LDA gives Pt2Hf2SSe7 [P3m1, trigonal] a density of states N(E) averaged over approximately EF ± 0.4 eV of 0.199 states/eV per atom.
r2SCAN gives In4Fe [Im-3m, cubic] (parallel spins) a magnetization M of 0.40 μ_B/atom.
HSE06 predicts that Fe3B [Pnma] (+1% uniaxial strain along [001]) has a computed VBM–CBM gap of 0.00 eV.
PET-OMat-S (machine-learned potential) gives Ru2EuSiP [I4mm, tetragonal] (remark: without LO-TO splitting) a highest Γ-point phonon frequency of 378 cm-1.
PBEsol predicts that ZnSnCu2O4 [P2/m, monoclinic] (external pressure of 16 GPa) has a computed VBM–CBM gap of 0.59 eV.
r2SCAN predicts that cubic potassium manganese chloride ((111) in-plane biaxial strain of -2%) has a volume of 24.4 Å³ per atom.
LDA gives Sn4AgCo2 [R-3m, rhombohedral] a density of states N(E) averaged over approximately EF ± 0.2 eV of 0.504 states/eV per atom.
r2SCAN+D3(BJ) predicts that 1T-zirconium diselenide (external pressure of 0.5 GPa) (remark: doubtful) has an isotropic Poisson ratio (VRH) of 0.223.
TASK predicts that ZnHg2Cd3Se6 [P3m1, trigonal] has an effective mass of electrons of 0.11 m0.
PBEsol gives Nb4GaC3 [P63/mmc] (-0.8% biaxial strain in the (0001) plane) a volume of 12.5 Å³ per atom.
r2SCAN gives MnCu2GeS4 [I-42m, tetragonal] a magnetization M of 0.62 μ_B/atom.
r2SCAN predicts that Ga2In [I4/mmm, tetragonal] has a volume of 20.7 Å³ per atom.
WC gives infinite-layer CuSrO2 ((100) in-plane biaxial strain of -2.4%) a density of states N(E) averaged over approximately EF ± 0.2 eV of 0.181 states/eV per atom and a Fermi-surface average of vF of 6.654 10⁵ m/s.
SevenNet-l3i5 (machine-learned potential) gives Ce2NOCl [P3m1, trigonal] a bulk elastic modulus of 73 GPa.
r2SCAN predicts that Bi2VZr3Nb3 [P-62m, hexagonal] has a ΔHf of -0.16 eV/atom.
r2SCAN gives IrCa3O6 [Fm-3m, cubic] a refractive index n (λ = 193 nm) of 3.242 and an extinction coefficient k at 193 nm of 0.980.